* palladium (Pd) in Fm-3m: PBEsol C44 77.80 GPa [experiment: C44 71.37 GPa (single crystal, 293 K, ultrasonic)]